GaTiLa₂O₆ (space group P4/mmm, no. 123), pressurized to 20 GPa by GGA-PBEsol → net magnetic moment μ 0.06 Bohr magnetons per atom
Al₅CoW₂ (space group P4/mmm, no. 123) by LAK → net magnetic moment μ 0.25 Bohr magnetons per atom
AlGaNi₆ (space group P4/mmm, no. 123), ε_biax = +3% in the (001) plane by GGA-PBEsol → net magnetic moment μ 0.16 Bohr magnetons per atom
VWSe₂Te₂ (space group P-6m2, no. 187), ferromagnetic configuration by LDA+U → net magnetic moment μ 0.20 Bohr magnetons per atom
NiCoCaSb₂ (space group I-4m2, no. 119) by GGA-PBE → net magnetic moment μ 0.16 Bohr magnetons per atom
MnGa2S4, sheet, +1.5% biaxial strain in its plane by PBE+rVV10L → net magnetic moment μ 0.64 Bohr magnetons per atom
VSeO₄ (space group P2₁/c, no. 14), collinear AFM, moments changing sign from one (010) plane to the next by r²SCAN → net magnetic moment μ 0.00 Bohr magnetons per atom
Co₅Ge₂Si₃ (space group P4/mmm, no. 123) by GGA-PBE → net magnetic moment μ 0.30 Bohr magnetons per atom
V₂InCsO₇ (space group P2/c, no. 13) by r²SCAN → net magnetic moment μ 0.00 Bohr magnetons per atom
Ni₂CoFe (space group F-43m, no. 216), pressurized to 6 GPa by GGA-PBE → net magnetic moment μ 1.38 Bohr magnetons per atom
Ga₂CuGd (space group Cmmm, no. 65) by WC → net magnetic moment μ 1.79 Bohr magnetons per atom
FeNaO₂ (space group R-3m, no. 166), collinear AFM, moments changing sign from one (11-20) plane to the next by WC → net magnetic moment μ 0.00 Bohr magnetons per atom
FePtNi2 (space group Pmmm), +2.4% biaxial strain in the (001) plane, other dimensions held by AM05 → net magnetic moment μ 1.10 Bohr magnetons per atom
Cr₂BiTlO₆ (space group Pmm2, no. 25) by HSE → net magnetic moment μ 0.40 Bohr magnetons per atom
CrTi₆C₄Al (space group P-6m2, no. 187), ε_biax = +0.5% in the (0001) plane by GGA-PBE → net magnetic moment μ 0.18 Bohr magnetons per atom
CoRuB (space group Fmmm, no. 69) by DFT-LDA → net magnetic moment μ 0.43 Bohr magnetons per atom
Fe₂Ca₃SrO₆ (space group Cm, no. 8) by r²SCAN → net magnetic moment μ 0.00 Bohr magnetons per atom
FeCuOS (space group P3m1, no. 156) by r²SCAN (remark: not the ground state) → net magnetic moment μ 1.12 Bohr magnetons per atom
Au₂MnLa (space group P4/mmm, no. 123), ε_biax = -1% in the (001) plane by GGA-PBE → net magnetic moment μ 1.04 Bohr magnetons per atom
CoRuSi₂ (space group P2₁, no. 4), ε_biax = -3% in the (001) plane by GGA-PBEsol → net magnetic moment μ 0.00 Bohr magnetons per atom
NiCo₂Fe₂ (space group R3m, no. 160), ε_biax = -3% in the (0001) plane by GGA-PBE → net magnetic moment μ 1.71 Bohr magnetons per atom
AlAgCoIr (space group F-43m, no. 216), lattice parameters set to IrCoNiAl values by GGA-PBE → net magnetic moment μ 0.27 Bohr magnetons per atom
Fe₆La₆P₁₇ (space group I-43m, no. 217) by GGA-PBE → net magnetic moment μ 0.17 Bohr magnetons per atom
GdBa (space group Pm-3m, no. 221), ε_biax = -2% in the (001) plane by r²SCAN → net magnetic moment μ 4.04 Bohr magnetons per atom
CsCoGaF6 (space group Imma) by r²SCAN → net magnetic moment μ 0.00 Bohr magnetons per atom
CdCrSe2 (space group R3m) by revPBE → net magnetic moment μ 1.00 Bohr magnetons per atom
Co₅Fe₂ (space group I4/mmm, no. 139), ε_biax = -1% in the (001) plane by r²SCAN → net magnetic moment μ 2.07 Bohr magnetons per atom
Pt₂AgTi (space group P4/mmm, no. 123) by GGA-PBE → net magnetic moment μ 0.18 Bohr magnetons per atom
Fe₃Si (space group Fm-3m, no. 225) by GGA-PBEsol → net magnetic moment μ 1.21 Bohr magnetons per atom; vs experiment: saturation moment per atom 1.15 μB (D0_3, polycrystal, 300 K, MPMS magnetometry)
Sn₃VS₈ (space group P2/m, no. 10) by GGA-PBEsol → net magnetic moment μ 0.06 Bohr magnetons per atom
ZrCrCN (space group P4/mmm, no. 123) by GGA-PBEsol (remark: not the ground state) → net magnetic moment μ 0.63 Bohr magnetons per atom
AlCuCo (space group F-43m, no. 216) by GGA-PBEsol → net magnetic moment μ 0.00 Bohr magnetons per atom